DFT results

[DFT-PBE] ordered InAs0.5P0.5 (#115): bulk modulus = 54 GPa
[DFT (LDA)] TiTaSi2 (#65): formation energy = -0.45 eV/atom
[r2SCAN+D3(BJ)] Hg3AsSe3SI (#186): lattice constant a = 7.712 Å, lattice constant c = 9.897 Å, density = 6.988 g/cm³, mean distance to the nearest neighbour = 2.528 Å, mean spacing of the layers = 4.948 Å
[PBE+D3] HgCd2SeTe2 (#156), As_Te center (next to 3 Cd and 1 Hg), 25% As-doped: calculated gap between filled and empty levels = 0.000 eV
[PBE+D3(BJ)] laitakarite (Bi4Se3) (#166), S_Se center (3-fold site), substitution level 1/12: substitution energy = -0.04 eV
[DFT-PBE] LaZnSbO (P4/nmm), (100) surface, 6.4 Å film: mean distance to the nearest neighbour = 2.476 Å, distance between the film's outermost nuclei = 4.858 Å, shortest distance between two atoms = 2.253 Å
[DFT-PBE] L10 CoPt (P4/mmm), (110) surface, 11.3 Å film: magnetic moment = 1.14 μB/atom
[PBE+D3(BJ)] BiSbSeTe2 (#160) (remark: doubtful: the gap is so narrow that the bands may be crossed or inverted): calculated band gap = 0.13 eV
[DFT-PBEsol] CuNi (#187), Fe_Ni center (site 3 of 3), 20% Fe-doped (remark: doubtful: the cells may be in different spin or electronic states, so their differences needn't come from the stated change): density of states within about 0.4 eV of the Fermi level = 0.987 states/eV per atom, net spin moment of the cell = 3.785 μB
[DFT-r2SCAN] NiRuSi4 (100) surface (#12), 18.8 Å thick film: work function = 5.13 eV
[DFT-PBE] BeZnSe2 (P3m1), (11-20) surface, 5.8 Å film: ionization potential = 6.00 eV
[DFT-PBE] CdSiN2 (11-20) surface (#160), 4.8 Å thick film: mean distance to the nearest neighbour = 1.820 Å, distance between the film's outermost nuclei = 3.974 Å, shortest distance between two atoms = 1.648 Å
[DFT-r2SCAN] β-NiS: lattice constant a = 9.505 Å, lattice constant c = 3.124 Å [observed: a = 9.616, c = 3.152 Å (millerite)]
[MACE-MPA-0 (machine-learned potential)] HfZrO4 (P21), (100) surface, 10.1 Å film: surface energy = 1.49 J/m2
[SevenNet-l3i5 (machine-learned potential)] AlGa2Sb3 (#1), Ge_Ga center (site 2 of 4), substitution level 1/8: substitution energy = 0.71 eV
[PW91] ordered In0.2Ga0.2Al0.6As (11-20) surface (#160), 6.2 Å thick film: ionization potential = 5.18 eV
[PBE+D3(BJ)] nevskite (BiSe), neutral V_Bi center (site 3 of 3), 36-atom supercell: calculated gap between filled and empty levels = 0.000 eV
[DFT (LDA)] beta-CuPd (110) surface, 8.5 Å thick film: work function = 5.36 eV
[HSE06@PBE] ordered Ga0.5Al0.5As (010) surface (#8), 8.0 Å thick film: electron affinity = 3.47 eV
[PW91] AlCuRu2 (100) surface (#31), 8.6 Å thick film (remark: doubtful: it includes the strain energy of another functional's geometry): surface energy = 1.51 J/m2
[DFT (LDA)] α-Ta5Si3 (I4/mcm): density of states within about 0.4 eV of the Fermi level = 0.361 states/eV per atom
[MACE-MPA-0+D3(BJ) (machine-learned potential)] ordered In0.75Ga0.25Se (#6): volume = 28.9 Å³/atom
[PBE+D3(BJ)] ordered Zn0.5Cd0.5Ge0.5Si0.5O3 (#146): volume = 10.4 Å³/atom
[DFT-PBEsol] T2-Al2MgC2, neutral V_Al center, pure-element reservoirs, 30-atom supercell: formation energy = 4.86 eV